{"compound": "Ba2MnTaO6", "space_group": "I4/mmm", "system": "at a temperature of 300 K", "method": "r2SCAN+U", "3rd-order/2nd-order force ratio in percent for thermal displacements with classical statistics": 15, "4ph percentage of the scattering rate of heat-carrying modes": 7, "100 × κC/(κP + κC)": 5}
{"compound": "MnGaCr4S8", "space_group": "F-43m", "system": "at a temperature of 300 K", "method": "DFT (r2SCAN)", "3rd-order/2nd-order force ratio in percent for thermal displacements with classical statistics": 18, "4ph percentage of the scattering rate of heat-carrying modes": 3, "100 × κC/(κP + κC)": 2}